Calculated properties

D019 MoCo3 [P63/mmc], (10-10) surface, 4.4 Å film by RPBE (remark: doubtful: it includes the strain energy of another functional's geometry) -> surface energy γ 2.71 J m-2
Ag3Sb [Pmmn], (100) surface, 9.8 Å film by PET-OMat-S (machine-learned potential) -> surface energy γ 0.44 J m-2
Al3Co [Pm-3m], (111) surface, 6.5 Å film by DFT (PBE) (remark: doubtful: it includes the strain energy of another functional's geometry) -> surface energy γ 0.77 J m-2
Ta3Nb5N8 [P3m1], O substituting for N (site 1 of 8), 12.5% O by DFT (PBEsol) -> electronic DOS in a window of about ±0.4 eV centered on the Fermi energy 0.203 states/eV per atom
InTi [P4/mmm, no. 123], (110) surface, 6.3-Å-thick slab by DFT (PBE) -> electronic DOS in a window of about ±0.2 eV centered on the Fermi energy 1.437 states/eV per atom
CaPbMo2O8 [I-4] by PBE+U -> calculated largest energy gap near the Fermi level 3.046 eV, calculated HOMO-LUMO energy gap ΔEHL 3.046 eV
Ta3Nb [Fm-3m], neutral Ta vacancy (next to 4 Nb and 4 Ta), 32-atom cell, Ta-rich by PET-OMat-S (machine-learned potential) -> defect formation enthalpy ΔHf 2.45 eV
BiF4Na [R-3m, no. 166] by SevenNet-0 (machine-learned potential) -> volume per atom 15.6 Å^3/atom
InO3Sc [R3c, no. 161], neutral Vac_{O} defect, 40-atom cell, chemical potentials of the pure elements by DFT (PBEsol) -> defect formation enthalpy ΔHf 4.51 eV
InGaAlP3 [Cm], (010) surface, 8.0 Å film by PBE0@PBE -> calculated minimum direct energy gap 2.996 eV
Hf3S2Se2Te2 [C2/m, no. 12] by PBE+D3(BJ) -> ΔHf -1.26 eV atom⁻¹
Sr4Se3S [Pm-3m] by PET-OMat-S+D3(BJ) (machine-learned potential) -> polycrystalline transverse sound velocity 2.626 km/s, θD from elastic constants 280.9 K